Computed values

Compound & Symmetry & System & Method & Remark & Result & measured \\
\hline
carbon diselenide & #136 & under 4.5 GPa & optB88-vdW & - & computed smallest direct gap 1.415 eV & - \\
Na2Li2CaBi2 & R-3m & - & hybrid DFT (HSE06) & - & computed smallest direct gap 0.891 eV; hole mass (harmonic mean over directions) 0.171 m_e & - \\
Br5 Cl1 Cs1 In1 Pb1 & #1 & under 3 GPa & hybrid DFT (HSE06) & - & computed smallest direct gap 3.603 eV; hole mass (harmonic mean over directions) 1.290 m_e & - \\
aluminum tin telluride (Al$_{2}$SnTe) & #122 & - & LAK & - & computed smallest direct gap 1.441 eV & - \\
cesium lead tribromide & #140 & - & HSE06@PBE & - & computed smallest direct gap 2.258 eV & - \\
C2H6Hg & P21/c & at 2 GPa & HLE17 & - & computed smallest direct gap 4.901 eV & - \\
bismuth trisulfide & #56 & biaxially strained by +2.4% in the (001) plane & mBEEF & - & computed smallest direct gap 2.098 eV & Bi2S3 (Pnma): smallest direct gap 1.7 eV (electrodeposited film) \\
C$_{4}$H$_{5}$N$_{3}$O$_{2}$ & #1 & - & BLYP+D3 & - & computed smallest direct gap 2.312 eV & - \\
S2 Te1 Y2 & #164 & - & WC & - & computed smallest direct gap 1.867 eV & - \\
ZnHg2S3 & Cc & - & hybrid DFT (HSE06) & - & computed smallest direct gap 1.191 eV; median energy of the optical transitions 5.609 eV & - \\
ordered Hg$_{0.5}$Mg$_{0.5}$Se$_{0.5}$Te$_{0.5}$ & #31 & - & DFT-PBEsol & - & computed smallest direct gap 0.365 eV & - \\
Cl2 Hg1 S1 Sb2 Se1 & #8 & biaxially strained by +1% in the (100) plane & DFT (r2SCAN) & - & computed smallest direct gap 1.358 eV & - \\
C$_{10}$H$_{6}$B$_{2}$F$_{4}$N$_{4}$ & #12 & - & DFT (LDA) & - & computed smallest direct gap 3.735 eV & - \\
SO3 & P21/c & +1% uniaxial strain along [001] & r²SCAN+D3(BJ) & - & computed smallest direct gap 6.249 eV & - \\
strontium tin titanium oxide (SrSn$_{3}$Ti$_{4}$O$_{12}$) & #38 & ε_[010] = -0.5%, uniaxial & AM05 & - & computed smallest direct gap 1.263 eV & - \\
sodium lutetium scandium telluride (Na$_{2}$LuScTe$_{4}$) & #10 & - & B1WC & - & computed smallest direct gap 1.624 eV & - \\
C6H4N2O4 & P21/c & at 1.5 GPa & HSE06+D3 & - & computed smallest direct gap 3.398 eV & - \\
C$_{10}$H$_{8}$N$_{2}$S$_{2}$ & #14 & - & GW (G0W0@r²SCAN) & - & computed smallest direct gap 5.147 eV & - \\
ordered Mg$_{0.2}$Zn$_{0.8}$Se$_{0.8}$Te$_{0.2}$ & #44 & biaxially strained by -3.6% in the (001) plane & LC-ωPBE & doubtful: the k-mesh, or the interpolation on it, may be too coarse & computed smallest direct gap 8.393 eV & - \\
Al3 As2 B1 P2 & #6 & - & HSE06@PBE & - & computed smallest direct gap 1.404 eV & - \\
potassium silver fluoride (KAgF$_{2}$) & #51 & - & vdW-DF3-opt2 & - & computed smallest direct gap 1.113 eV & - \\
Mg2CdZn2Se5 & I-4m2 & on the lattice of Mg2CdZn2S5 & B3PW91 & - & computed smallest direct gap 3.525 eV & - \\
C$_{5}$H$_{8}$NO$_{3}$PS & #14 & under 4.5 GPa & DFT (LDA) & - & computed smallest direct gap 2.486 eV & - \\
F1 H1 Mg1 O1 & #31 & - & SCAN & - & computed smallest direct gap 5.721 eV & - \\